DFT results

Task: estimate the HLE17 result for MnOsAl intermetallic (space group P4/nmm) (uniaxially strained by +1% along [100]).
Answer: average DOS within approximately ±0.2 eV of the Fermi level 0.994 states/eV per atom

Task: estimate the r²SCAN-L result for Heusler TiCu<sub>2</sub>Al ((110) in-plane biaxial strain of +2%).
Answer: average DOS within approximately ±0.2 eV of the Fermi level 0.440 states/eV per atom, mean Fermi velocity ⟨v<sub>F</sub>⟩ 4.803 10⁵ m/s, ΔE vs. the undeformed cell 8.464 meV/atom and half-trace of the in-plane stress tensor (compression negative) 5.093 GPa

Q: What does LDA give for Hf<sub>4</sub>CN<sub>3</sub> (space group Pm-3m)?
A: The average DOS within approximately ±0.2 eV of the Fermi level is 0.262 states/eV per atom.

Task: estimate the BLYP result for TiRh<sub>2</sub> intermetallic (space group Cmmm).
Answer: average DOS within approximately ±0.2 eV of the Fermi level 0.754 states/eV per atom

Task: estimate the HSE06 result for LaNi2As2 (space group I4/mmm) (+1.5% biaxial strain in the (001) plane, other dimensions held).
Answer: average DOS within approximately ±0.2 eV of the Fermi level 0.312 states/eV per atom, ΔE vs. the undeformed cell 6.219 meV/atom and half-trace of the in-plane stress tensor (compression negative) 3.893 GPa

Q: What does LDA give for Rh2GaB2 (space group I4/mmm)?
A: The average DOS within approximately ±0.2 eV of the Fermi level is 0.326 states/eV per atom.

Q: What does PBEsol give for the niobium molybdenum nitride Nb<sub>3</sub>Mo<sub>3</sub>N<sub>4</sub> (space group P4mm)?
A: The average DOS within approximately ±0.2 eV of the Fermi level is 0.389 states/eV per atom.

Q: What does HISS give for Ir<sub>2</sub>Ni intermetallic (space group P-3m1) (uniaxially strained by -1% along [11-20])?
A: The average DOS within approximately ±0.2 eV of the Fermi level is 0.428 states/eV per atom, the spin polarisation in the vicinity of the Fermi level is 11.77 %, the max. atomic spin moment m<sub>s</sub> is 1.372 μB, the ΔE vs. the undeformed cell is 2.282 meV/atom and the σ (uniaxial, tension positive) is -5.667 GPa.

Q: What does LDA give for SnPt2Se6 (space group P-3m1) (+1.5% biaxial strain in the (0001) plane, other dimensions held)?
A: The average DOS within approximately ±0.2 eV of the Fermi level is 0.143 states/eV per atom.

Task: estimate the optB88-vdW result for Nb<sub>3</sub>W intermetallic (space group Pm-3n).
Answer: average DOS within approximately ±0.2 eV of the Fermi level 1.239 states/eV per atom

Q: What does r²SCAN+SOC give for SrMgCu<sub>2</sub> intermetallic (space group R-3m)?
A: The average DOS within approximately ±0.2 eV of the Fermi level is 0.465 states/eV per atom and the mean Fermi velocity ⟨v<sub>F</sub>⟩ is 7.131 10⁵ m/s.

Task: estimate the WC result for the tantalum zirconium carbide TaZr<sub>3</sub>C<sub>4</sub> (space group Pm-3m) (lattice parameters set to TaTi<sub>3</sub>C<sub>4</sub> values).
Answer: average DOS within approximately ±0.2 eV of the Fermi level 0.217 states/eV per atom

Task: estimate the rMS-RPBEl result for ZrPtPdMg intermetallic (space group F-43m).
Answer: average DOS within approximately ±0.2 eV of the Fermi level 0.587 states/eV per atom and mean Fermi velocity ⟨v<sub>F</sub>⟩ 5.749 10⁵ m/s

Q: What does PBEsol give for NiCuAl<sub>2</sub> intermetallic (space group R3m)?
A: The average DOS within approximately ±0.2 eV of the Fermi level is 0.450 states/eV per atom, the mean Fermi velocity ⟨v<sub>F</sub>⟩ is 5.042 10⁵ m/s, the shear modulus (VRH average) is 53.67 GPa, the modulus of elasticity (Hill average) is 141.0 GPa, the elastic constant C<sub>11</sub> is 180.7 GPa and the elastic constant C<sub>12</sub> is 97.72 GPa.

Task: estimate the LDA result for CSi2Ge3 (space group Imm2).
Answer: average DOS within approximately ±0.2 eV of the Fermi level 0.043 states/eV per atom

Q: What does HSE06 give for rock salt HfN (uniaxially strained by -1.2% along [111])?
A: The average DOS within approximately ±0.2 eV of the Fermi level is 0.262 states/eV per atom, the mean Fermi velocity ⟨v<sub>F</sub>⟩ is 12.39 10⁵ m/s, the ΔE vs. the undeformed cell is 1.535 meV/atom and the σ (uniaxial, tension positive) is -3.856 GPa.

Task: estimate the LDA result for Ga<sub>2</sub>Al<sub>2</sub>N<sub>3</sub>Sb (space group Cmm2).
Answer: average DOS within approximately ±0.2 eV of the Fermi level 0.310 states/eV per atom

Q: What does WC give for Hf<sub>2</sub>PdAg<sub>3</sub> intermetallic (space group P4mm)?
A: The average DOS within approximately ±0.2 eV of the Fermi level is 0.478 states/eV per atom.

In experiments on MnGaGe (P4/nmm), the ordered moment is 1.66 μB (Cu2Sb type, for Mn, M(I) site).
Q: What does LDA give for the manganese gallium germanide MnGaGe (space group P4/nmm)?
A: The average DOS within approximately ±0.2 eV of the Fermi level is 0.760 states/eV per atom, the spin polarisation in the vicinity of the Fermi level is -23.32 % and the max. atomic spin moment m<sub>s</sub> is 2.015 μB.

Task: estimate the LDA (VWN) result for Ba3ZnO (space group Pm-3m) (on the lattice of Ca3ZnO).
Answer: average DOS within approximately ±0.2 eV of the Fermi level 0.942 states/eV per atom

Q: What does AM05 give for the manganese silicide Mn<sub>5</sub>Si (space group Cmmm) (under 6 GPa)?
A: The average DOS within approximately ±0.2 eV of the Fermi level is 1.222 states/eV per atom, the spin polarisation in the vicinity of the Fermi level is 42.44 % and the max. atomic spin moment m<sub>s</sub> is 2.083 μB.

Q: What does PBEsol+SOC give for WCo4Al3 (space group I4/mmm)?
A: The average DOS within approximately ±0.2 eV of the Fermi level is 0.531 states/eV per atom, the max. atomic spin moment m<sub>s</sub> is 0.728 μB and the largest magnitude of the atomic orbital moment μ<sub>L</sub> is 0.035 μB.

Q: What does LDA give for TaWGeSi<sub>3</sub> (space group P4mm) ((100) in-plane biaxial strain of +1.6%)?
A: The average DOS within approximately ±0.2 eV of the Fermi level is 0.249 states/eV per atom.

Q: What does optB88-vdW give for Nb<sub>3</sub>V<sub>2</sub>Cr intermetallic (space group Cmmm) ((001) in-plane biaxial strain of +2.4%)?
A: The average DOS within approximately ±0.2 eV of the Fermi level is 1.419 states/eV per atom.